[r2SCAN] K3NaOs2O9 in P63/mmc: resistivity–mean free path product along the worst axis = 683 ×10⁻¹⁶ Ω m²
[r2SCAN] ScCu6In6 in Immm: resistivity–mean free path product along the worst axis = 18.5 ×10⁻¹⁶ Ω m²
[r2SCAN] orthorhombic Pt2InGe in Pbcm: resistivity–mean free path product along the worst axis = 16.9 ×10⁻¹⁶ Ω m²
[r2SCAN] monoclinic ScHf3Ni4 in Pm: resistivity–mean free path product along the worst axis = 19.4 ×10⁻¹⁶ Ω m²
[r2SCAN] orthorhombic Mg2NiIrGe2 in Ibam: resistivity–mean free path product along the worst axis = 23.5 ×10⁻¹⁶ Ω m²
[r2SCAN] tetragonal Ba4HgIn in P4/mmm: resistivity–mean free path product along the worst axis = 124 ×10⁻¹⁶ Ω m², charge-current spin polarization Pj = -7 %
[r2SCAN] BaZrPt in P4/nmm: resistivity–mean free path product along the worst axis = 24.2 ×10⁻¹⁶ Ω m²
[r2SCAN] orthorhombic LaMg7Al5 in Imm2: resistivity–mean free path product along the worst axis = 20.7 ×10⁻¹⁶ Ω m²
[r2SCAN] orthorhombic Ba2Ag2Au3 in Cmcm: resistivity–mean free path product along the worst axis = 45.1 ×10⁻¹⁶ Ω m²
[r2SCAN] monoclinic Sc2Ti4Al3N3 in C2/c: resistivity–mean free path product along the worst axis = 49.8 ×10⁻¹⁶ Ω m²
[r2SCAN+rVV10] monoclinic Sr4RhI3 in P2/c: resistivity–mean free path product along the worst axis = 133 ×10⁻¹⁶ Ω m²
[r2SCAN] tetragonal CuInGa in P4/nmm: resistivity–mean free path product along the worst axis = 10.0 ×10⁻¹⁶ Ω m²
[r2SCAN] LaAg5 in P6/mmm: resistivity–mean free path product along the worst axis = 16.7 ×10⁻¹⁶ Ω m²
[r2SCAN+U+rVV10] trigonal TlAgMnBr6 in P312: resistivity–mean free path product along the worst axis = 311 ×10⁻¹⁶ Ω m²
[r2SCAN] monoclinic NiBi2 in C2/m: resistivity–mean free path product along the worst axis = 25.6 ×10⁻¹⁶ Ω m²
[r2SCAN] Ag3Zn3In in P63/m: resistivity–mean free path product along the worst axis = 12.1 ×10⁻¹⁶ Ω m²